PBEsol run on SrRh6As4 (space group P-6m2, #187), Sb substituting for As (9-fold site), substitution level 1/12 finished: D(E) averaged from about 0.4 eV below to about 0.4 eV above E_F = 0.481 states/eV per atom